Calculated properties

trigonal HfPd2P2 (11-20) surface (P-3m1), 3.9 Å film; HSE; vacuum work function: 4.9 eV
HfNi4P2 (P42/mnm), (001) surface, 5.3 Å film; r2SCAN+rVV10; vacuum work function: 4.6 eV